## Cr2Ru in P-3m1
DFT-PBEsol results
remark: doubtful
density of states N(E) averaged over approximately E_F ± 0.2 eV: 1.265 states/eV per atom
spin polarisation of the electronic states near the Fermi level: 31.09 %
polycrystalline shear modulus in the Voigt-Reuss-Hill approximation: 91.09 GPa
Hill-averaged Young's modulus: 242.4 GPa
C11: 348.7 GPa
C12: 192.9 GPa

## FeCo4Zn2Sn in P4/mmm
DFT-PBEsol results
density of states N(E) averaged over approximately E_F ± 0.2 eV: 0.573 states/eV per atom
spin polarisation of the electronic states near the Fermi level: 3.34 %
maximum local spin moment: 2.714 Bohr magnetons
E_MAE (easy axis > 0): -0.018 meV per atom
magneto-crystalline anisotropy energy (MAE) per volume (positive values favour an easy axis): -0.235 MJ/m³
orbital contribution to the magnetic moment of the most magnetic element: 0.052 Bohr magnetons